r²SCAN gives VMoP2 (Pmc21) an absolute value of eQV_zz/h at the molybdenum nucleus of 3.60 MHz and a Mo NQR frequency ν_NQR (highest line) of 1.05 MHz.
r²SCAN+U predicts that Na₂VF₆ (C2/m) has a calculated smallest direct gap of 1.38 eV.
r²SCAN+rVV10 gives C₁₆H₂₀N₂OS (P1̄) an electric field gradient Vzz at O of -12.7 ×10²¹ V/m², an EFG asymmetry parameter η at the O site of 0.70, an absolute value of eQV_zz/h at the oxygen nucleus of 7.85 MHz, an O NQR frequency ν_NQR (highest line) of 2.18 MHz, an electric field gradient Vzz at S of -20.8 ×10²¹ V/m² and an EFG asymmetry parameter η at the S site of 0.93.
r²SCAN+rVV10 gives Cs2RbPb2I7 (I4/mmm) a Pb 6p electron count per atom (filled states) of 1.7, an I 5p electron count per atom (filled states) of 5.5 and a normalized first moment of the occupied I 5p projected density of states about the VBM of -1.64 eV.
r²SCAN predicts that Ba2SrAu2 (P4/mbm) has an imaginary part of the dielectric constant due to interband transitions at 0.5 eV of 51, an imaginary part of the dielectric constant due to interband transitions at 0.75 eV of 44, an imaginary part of the dielectric constant due to interband transitions at 1 eV of 40, an imaginary part of the dielectric constant due to interband transitions at 1.25 eV of 26, an imaginary part of the dielectric constant due to interband transitions at 1.5 eV of 17 and an imaginary part of the dielectric constant due to interband transitions at 2 eV of 9.0.
r²SCAN gives Hf2Zr4Ga3C3 (C2/c) an avg. Bader vol. (Hf) of 13.8 Å3, an avg. Bader vol. (Zr) of 14.0 Å3, an avg. Bader vol. (Ga) of 24.7 Å3 and an avg. Bader vol. (C) of 14.4 Å3.
r²SCAN+rVV10 predicts that SnBr₂ (Pnma) has an electric field gradient Vzz at Sn of -6.71 ×10²¹ V/m² and an EFG asymmetry parameter η at the Sn site of 0.34.
r²SCAN+rVV10 predicts that Cd(NH₃)₂Br₂ (C2/m) has a ΔHf of -0.6 eV per atom. In the lab, Cd(NH3)2Br2 (phase not stated) shows a formation enthalpy of -131.5 kcal/mol (298 K).
r²SCAN+rVV10 predicts that Ca₄PI₅ (C2/m) has an elastic stiffness C44 of 15.5 GPa, an elastic stiffness C55 of 11.6 GPa, an elastic stiffness C66 of 14.7 GPa, an elastic stiffness C15 of 1.9 GPa, an elastic stiffness C25 of -1.8 GPa and an elastic stiffness C35 of -3.0 GPa.
r²SCAN gives Y₄PtGa₃ (Pmm2) a Re εr at 633 nm wavelength of -2.5 and an imaginary permittivity ε″ at 633 nm of 15.
r²SCAN gives Tm₃Cu₄Sn₄ (C2/m) (remark: 4f levels left out) a calculated band gap in the presence of spin-orbit coupling of 0.00 eV.
r²SCAN gives YNiSn₂ (Cmcm) a reflectance at a wavelength of 450 nm of 47 %, a reflectance at a wavelength of 550 nm of 50 %, a reflectance at a wavelength of 633 nm of 52 % and a reflectance at a wavelength of 650 nm of 52 %.